r2SCAN+rVV10 predicts that Zr-doped polar orthorhombic (Pca2_1) HfO$_{2}$ with Zr on 75% of cation sites, the dopants filling adjacent cation planes normal to the polar phase's c axis in turn (stress-free, Zr24Hf8O64 cell, lowest unconstrained path found for polarization reversal in 32 formula units) (remark: not checked against measurements; its saddle is one of uniform reversal) has an energy barrier for polarization reversal of 51.0 meV per formula unit.